Ti₄C₂PSe in P6̄m2, No. 187; MACE-MPA-0 (machine-learned potential); lowest optical phonon frequency at Γ (imaginary shown as negative) 130.8 cm-1
Ni3Zn2PtCu9 in Cm; PET-OMat-S (machine-learned potential); formation energy -0.1 eV atom⁻¹
NbN in Fm-3m, on the lattice of HfN; MS-B86bl; average Fermi velocity 8.314 10⁵ m/s
copper cadmium mercury chloride (Cu₄CdHgCl₈) in Amm2, No. 38; GFN1-xTB (tight binding); polycrystalline shear modulus in the Voigt-Reuss-Hill approximation 5.81 GPa; Hill-averaged Young's modulus 15.56 GPa; Voigt-Reuss-Hill Poisson ratio ν_VRH 0.339; speed of sound (longitudinal, polycrystalline) 2.405 km s⁻¹; transverse sound velocity vt of the polycrystalline aggregate 1.188 km s⁻¹